β-K2SO4-type rubidium tetrachlorocobaltate(II)
functional: r2SCAN+U+rVV10
mean Bader effective charge QB of Rb: 0.88 e
mean Bader effective charge QB of Co: 1.19 e
mean Bader effective charge QB of Cl: -0.74 e

Fe4CoRh (C2/m)
functional: DFT-r2SCAN
mean Bader effective charge QB of Fe: 0.24 e
mean Bader effective charge QB of Co: -0.18 e
mean Bader effective charge QB of Rh: -0.77 e

Li2YSbS4 (Imma, orthorhombic)
functional: DFT-r2SCAN
electron effective mass: 0.46 m_0

Li4RaN2 (I41/amd)
functional: DFT-r2SCAN
in-plane (ab) hole effective mass: 4.0 m_0
mh* (∥ c): 1.4 m_0

SmRe4Si2 (P4_2/mnm, tetragonal)
functional: DFT-r2SCAN
formation energy: -0.49 eV per atom

CuNiI4 (C2, monoclinic)
functional: r2SCAN+U+rVV10 shifted to the HSE06 gap
refractive index at 589 nm for light polarized at 23° to a: 2.07
principal refractive index at 589 nm (17° from b): 2.30
RI at 589 nm (58° from the c axis): 2.85

TlUCl6 (C2/m)
functional: r2SCAN+U
E above hull: 0.0 meV/atom
ρ_calc: 4.29 g/cm3

Cu8Zn2Ga (Immm, orthorhombic)
functional: DFT-r2SCAN
product of resistivity and electron mean free path along the least favourable axis: 8.77 ×10⁻¹⁶ Ω m²

ScTi2Ni2 (P4/mbm, tetragonal)
functional: DFT-r2SCAN
reflectance at 450 nm: 48 %
reflectance at 550 nm: 51 %
reflectance at 633 nm: 53 %
reflectance at 650 nm: 54 %

CsLi2AcBi2 (P-3m1, trigonal)
functional: r2SCAN+rVV10 shifted to the HSE06 gap
theoretical excess of the optical onset over the energy gap: 0.33 eV
lowest photon energy with direct absorption coefficient α_dir ≥ 10 μm⁻¹: 1.82 eV
direct-transition absorption coefficient α(589 nm): 41 per μm
η_max of an ideal 0.5 μm thick solar cell (direct transitions only): 24.4 %

Ti3Se (I-4, tetragonal)
functional: DFT-r2SCAN
second-order elastic constant C16: -1.2 GPa

BaNi(SeO3)2 (C2/c, monoclinic)
functional: r2SCAN+U
electron effective mass: 5.40 m_0